{"compound": "protonolysis reaction RuF5(g) + HBr(g) → RuBrF4(g) + HF(g)", "method": "ωB97X-D3(BJ)", "Ru-Br distance (new bond in the first product) [Å]": 2.29, "Ru-Br Mayer bond order (new bond in the first product)": 1.26, "Hirshfeld charge on the Ru in the first product [e]": 0.87, "H-F distance (new bond in the second product) [Å]": 0.93, "H-F Mayer bond order (new bond in the second product)": 0.97}